SnSr2Te3 (No. 164) by SCAN → electron effective mass 0.25 m_0